First-principles data

## MnBe3(100) slab (space group Pm-3m, cubic)
DFT-PBEsol results
E_surf: 2.92 J/m^2

## NbSe2I2(021) slab (space group C2/m, monoclinic)
r2SCAN+rVV10 results
E_surf: 0.26 J/m^2

## Cs3SbTe4(013) slab (space group Pnma, orthorhombic)
r2SCAN+rVV10 results
E_surf: 0.24 J/m^2

## NiTi2O5(100) slab (space group Cmcm, orthorhombic)
r2SCAN+U results
E_surf: 0.91 J/m^2

## Cs2Te3(011) slab (space group Cmc21, orthorhombic)
r2SCAN+rVV10 results
E_surf: 0.26 J/m^2

## CuAu2TaTe4(10-11) slab (space group P31, trigonal)
DFT-r2SCAN results
E_surf: 0.33 J/m^2

## Rb3As4OBr4Cl2F7(111) slab (space group P1, triclinic)
DFT-r2SCAN results
remark: perhaps lowered by a distortion
E_surf: 0.14 J/m^2

## TiPdSn(0001) slab (space group P63mc, hexagonal)
DFT-r2SCAN results
remark: may be polar
E_surf: 1.47 J/m^2

## AlRhO3 (space group R3m), (01-15) surface
DFT-r2SCAN results
remark: may be polar
E_surf: 1.76 J/m^2

## PdSe2(110) slab (space group C2/c, monoclinic)
DFT-r2SCAN results
E_surf: 0.65 J/m^2

## Pt3Bi2S2(111) slab (space group I213, cubic)
DFT-r2SCAN results
E_surf: 0.68 J/m^2

## LuCuZnAs2 (space group Pnma), (103) surface
DFT-r2SCAN results
E_surf: 0.68 J/m^2